Q: What does r2SCAN meta-GGA give for the (110) surface of Ti13Mo4Pt15N6 (space group Pm-3m)?
A: The work function is 4.1 eV.

Q: What does r2SCAN meta-GGA give for ThTiO4 (space group I41/a)?
A: The density is 7.27 g/cm³, the energy above competing phases is 17 meV/atom and the cohesive energy is 7.41 eV/atom.

Task: estimate the r2SCAN meta-GGA result for Rb2Ti2O5 (space group P-43m).
Answer: formation energy -2.8 eV per atom

Q: What does r2SCAN meta-GGA give for interstitial He in YCo3Ge2 (space group P6/mmm)?
A: The binding energy of one added He atom is -1.91 eV, the volume that one added He atom takes up is 3.7 Å³ and the change of the cell's net moment with one He atom added is 0.00 μB.